First-principles data

At the r2SCAN+rVV10 shifted to the HSE06 gap level, SrCa2Se3 (Immm, #71) shows a n∞ of 2.22, an optical permittivity ε_opt of 4.93, a RI at 589 nm of 2.33, an optical birefringence (λ → ∞) of 0.002, a birefringence (λ = 589 nm) of 0.003 and an Abbe coefficient of 16. According to r2SCAN+rVV10 shifted to the HSE06 gap, P2Se7 (P-1, #2) has a n∞ of 2.91, an optical permittivity ε_opt of 8.47, a RI at 589 nm of 3.72, an optical birefringence (λ → ∞) of 0.701, a birefringence (λ = 589 nm) of 1.524 and a direct absorption onset at α = 1 μm⁻¹ of 1.86 eV.